Compound, Space group, System, Method, Remark, Nearest-neighbor Ti-O distance (charge state +2) [Å], Magnitude of the Ti displacement from its lattice site for defect charge +2 [Å], Nearest-neighbor Ti-O distance (charge state 0) [Å], Magnitude of the Ti displacement from its lattice site for defect charge 0 [Å]
Zn2SnO4, P4122, Ti on Sn's site, DD-RSH-CAM, this charge state isn't settled, 1.86, 0.28, 1.86, 0.08